Lu2CBr2 in P-3m1, no. 164
functional: r2SCAN+rVV10
electric field gradient V_zz at Lu: 2.89 ×10²¹ V/m²
asymmetry parameter η of the Lu EFG tensor: 0.00
Lu NQCC (absolute value): 244 MHz
highest Lu NQR frequency: 52.2 MHz
electric field gradient V_zz at C: 0.118 ×10²¹ V/m²
asymmetry parameter η of the C EFG tensor: 0.00

NbWIr2 in P4/mmm
functional: r2SCAN
average Bader volume per Nb atom: 11.8 Å^3
average Bader volume per W atom: 14.1 Å^3
average Bader volume per Ir atom: 17.7 Å^3

Zr2Rh5Ge in Pbam
functional: r2SCAN
Ge 4p orbital occupancy per atom: 2.8
occupied Ge 4p band center relative to the Fermi level: -4.14 eV

BaPtTaO6 in P312, no. 149
functional: r2SCAN
site-projected magnetic moment of Pt: 0.32 μ_B